| Compound | Space group | System | Method | Remark | Specific surface energy [J m-2] |
|---|---|---|---|---|---|
| (111)-oriented BaCaLaZnO₄F surface | Fmmm, No. 69 | - | DFT (r2SCAN) | - | 0.95 |
| LaAl2N3 | Cmc21 | (310) surface | DFT (r2SCAN) | - | 1.71 |
| RbPtGa6 | P4/mmm | (211) surface | DFT (r2SCAN) | - | 0.68 |
| (01-12)-oriented KLa₂AsSe₂ surface | P-3m1, No. 164 | - | r²SCAN+rVV10 | - | 0.56 |
| (001)-oriented Mg₈Cd₁₅Zn₈PtO₃₂ surface | C2/m, No. 12 | - | DFT (r2SCAN) | - | 0.73 |
| SrRh₂Bi₂ intermetallic | P4/nmm, No. 129 | (100) facet | r²SCAN+rVV10 | - | 0.84 |
| La₂ScGaO₆ (lanthanum scandium gallium oxide) | P2₁/c, No. 14 | (11-2) facet | DFT (r2SCAN) | perhaps lowered by a distortion | 1.20 |
| (100)-oriented silicon dicarbodiimide surface | P-4n2, No. 118 | - | DFT (r2SCAN) | - | 1.14 |
| (10-17)-oriented (COS)(CO₂)₇ surface | R3, No. 146 | - | r²SCAN+rVV10 | - | 0.11 |
| HfZrFe₄Si₂ (hafnium zirconium iron silicide) | P4/mmm, No. 123 | (112) facet, nonmagnetic calculation | DFT-PBEsol | - | 2.44 |
| Pb₂HfO₆ (lead hafnium oxide) | Pbcn, No. 60 | (210) facet | DFT (r2SCAN) | - | 1.22 |
| B82-Zr2Al | P63/mmc | (21-30) surface | DFT (r2SCAN) | - | 1.90 |
| Pt₇Al intermetallic | Fm-3m, No. 225 | (331) facet | DFT (r2SCAN) | - | 1.89 |
| WIr₄Tl intermetallic | I4/mmm, No. 139 | (001) facet | DFT (r2SCAN) | - | 0.26 |
| (001)-oriented Cd₄PoSe₃ surface | I-42m, No. 121 | - | DFT (r2SCAN) | - | 0.38 |
| ZrOsTe (zirconium osmium telluride) | F-43m, No. 216 | (331) facet | DFT (r2SCAN) | may be polar | 1.55 |
| MgTi3N | Pm-3m | (111) surface | DFT (r2SCAN) | - | 2.16 |
| CsCdAl₂As₃ (cesium cadmium aluminum arsenide) | Ama2, No. 40 | (120) facet | DFT (r2SCAN) | - | 0.40 |
| Hf3O3N2 | Cmcm | (010) surface | DFT (r2SCAN) | - | 1.29 |
| Sc₂CuAl₃ intermetallic | R-3m, No. 166 | (21-31) facet | DFT (r2SCAN) | - | 1.64 |
| Mg₆Hf₉N₁₆ (magnesium hafnium nitride) | I-42m, No. 121 | (001) facet | DFT (r2SCAN) | - | 1.40 |
| RbCu₂PaS₄ (rubidium copper protactinium sulfide) | Ama2, No. 40 | (010) facet | DFT (r2SCAN) | - | 0.06 |
| (001)-oriented ordered Mg₀.₂₅Cd₀.₇₅Te surface | I-42m, No. 121 | - | r²SCAN+rVV10 | - | 0.45 |
| PtCuZn2 | I4/mmm | (101) surface | r²SCAN+rVV10 | - | 1.75 |
| LaNi₄Rh intermetallic | Cmmm, No. 65 | (131) facet | DFT (r2SCAN) | - | 1.81 |
| ScZrCoAl₃ intermetallic | P-3m1, No. 164 | (10-11) facet | DFT (r2SCAN) | - | 1.84 |
| CuBe2GaSe4 | I-42m | (102) surface | DFT (r2SCAN) | - | 0.48 |
| (0001)-oriented LiLa₂AsO₆ surface | R-3, No. 148 | - | DFT (r2SCAN) | may be polar | 1.30 |
| YCdGaGe | P-3m1 | (11-23) surface | DFT (r2SCAN) | - | 0.91 |
| ZnBe4Se4S | P21 | (100) surface | r²SCAN+rVV10 | - | 0.63 |
| Rb4TiO4 | P-1 | (110) surface | DFT (r2SCAN) | - | 0.34 |
| Y₂Pd₆B (yttrium palladium boride) | Fm-3m, No. 225 | (331) facet | DFT (r2SCAN) | - | 1.49 |